Band gap: calculated and measured

YMo6S8 (R-3)
- calculated, PBEsol: 0.00 eV
- calculated, LDA: 0.00 eV
- calculated, vdW-DF2: 0.00 eV
- expt.: 0 eV (a metal, no gap)

wurtzite-kesterite Ag2ZnSiS4
- calculated, PBEsol: 1.68 eV
- calculated, LDA: 1.52 eV
- calculated, mBJ: 2.95 eV
- expt.: 3.28 eV (monoclinic, direct)

hcp Lu
- calculated, PBE: 0.00 eV
- calculated, PBEsol: 0.00 eV
- calculated, LDA: 0.00 eV
- expt.: 0 eV (a metal, no gap)

Tl2GeTe5 (P4/mbm)
- calculated, HSE06: 0.19 eV
- calculated, r2SCAN+rVV10: 0.00 eV
- expt.: 0.17 eV (Seebeck curve shape)